Calculated properties

Q: What does r²SCAN give for O on As's site next to O on As's site in zinc-blende AlAs (F-43m) (charge +2, C2v symmetry, local vibrational mode: the 2nd highest of 10 found about its light atoms, shared by the defect's O and O) (remark: further local modes may be missing)?
A: The isotope shift of the harmonic wavenumber (¹⁸O in place of ¹⁶O at both of the defect's O) is -17.1 cm-1.

Q: What does r²SCAN give for Al on Ga's site next to Si on Ga's site in wurtzite GaN (P63mc) (charge +1, Cs symmetry, local vibrational mode: the 4th highest of 9 found about its light atoms, mainly a stretch of N-Si) (remark: further local modes may be missing; may lie within the host's longitudinal optical band)?
A: The isotope shift of the harmonic wavenumber (³⁰Si in place of ²⁸Si at the defect's Si) is -3.4 cm-1.

Q: What does r²SCAN give for an O(S)-Ti(Mo) pair in molybdenite (molybdenum(IV) sulfide) (P6₃/mmc, #194) (2H polytype, at the measured lattice, charge -2, Cs symmetry, local vibrational mode: the highest of 3)?
A: The isotope shift of the harmonic wavenumber (¹⁸O in place of ¹⁶O at the defect's O) is -25.1 cm-1.

Task: estimate the r²SCAN result for N on Se's site next to a vacancy of Se in zinc-blende ZnSe (F-43m) (charge -1, Cs symmetry, local vibrational mode: the 2nd highest of 4) (remark: the structure may be metastable in r2SCAN).
Answer: isotope shift of the harmonic wavenumber (¹⁵N in place of ¹⁴N at the defect's N) -16.6 cm-1

Task: estimate the r²SCAN result for a Zn(Ga)-Liᵢ pair in zinc-blende gallium monoarsenide (charge 0, C2v symmetry, local vibrational mode: the 2nd highest of 3).
Answer: isotope shift of the harmonic wavenumber (⁶Li in place of ⁷Li at the defect's Li) 26.5 cm-1

Q: What does r²SCAN give for a N(O)-S(O) pair in wurtzite zinc monoxide (P6₃mc, #186) (charge +2, C1 symmetry, local vibrational mode: the 3rd highest of 4, mainly a stretch of Zn-S, in a phonon gap) (remark: its lab check passed, but had no case like this)?
A: The isotope shift of the harmonic wavenumber (¹⁵N in place of ¹⁴N at the defect's N) is -1.3 cm-1 and the isotope shift of the harmonic wavenumber (³⁴S in place of ³²S at the defect's S) is -6.0 cm-1.

Task: estimate the r²SCAN result for interstitial N in C (Fd-3m) (charge 0, C2v symmetry, local vibrational mode: the 2nd highest of 2).
Answer: isotope shift of the harmonic wavenumber (¹⁵N in place of ¹⁴N at the defect's N) -24.6 cm-1

Task: estimate the r²SCAN result for Ge on Zr's site next to N on O's site in monoclinic ZrO2 (P21/c) (charge +1, at a 3-fold site of O, C1 symmetry, local vibrational mode: the only one, mainly a stretch of O-N) (remark: its lab check passed, but had no case like this).
Answer: isotope shift of the harmonic wavenumber (¹⁵N in place of ¹⁴N at the defect's N) -14.8 cm-1 and isotope shift of the harmonic wavenumber (¹⁸O in place of ¹⁶O at an O 1.49 Å from the defect's N) -20.2 cm-1

Task: estimate the r²SCAN result for an Y(La)-Hᵢ pair in A-type lanthanum(III) oxide (charge -1, Cs symmetry, local vibrational mode: the 3rd highest of 4).
Answer: isotope shift of the harmonic wavenumber (D in place of the defect's H) -157.1 cm-1 and harmonic H/D wavenumber ratio (D in place of the defect's H) 1.263

Q: What does r²SCAN give for a N(O)-V(Sc) pair in C-type scandium(III) oxide (charge 0, C1 symmetry, local vibrational mode: the only one, mainly a stretch of O-N) (remark: its lab check passed, but had no case like this)?
A: The isotope shift of the harmonic wavenumber (¹⁵N in place of ¹⁴N at the defect's N) is -26.5 cm-1 and the isotope shift of the harmonic wavenumber (¹⁸O in place of ¹⁶O at an O 1.26 Å from the defect's N) is -36.3 cm-1.

Q: What does r²SCAN give for Si on In's site next to a vacancy of In in zinc-blende InP (F-43m) (charge -1, C1 symmetry, local vibrational mode: the 7th highest of 7, in a phonon gap) (remark: its lab check passed, but had no case like this; a nearby empty level may soften the modes too much)?
A: The isotope shift of the harmonic wavenumber (³⁰Si in place of ²⁸Si at the defect's Si) is -2.0 cm-1.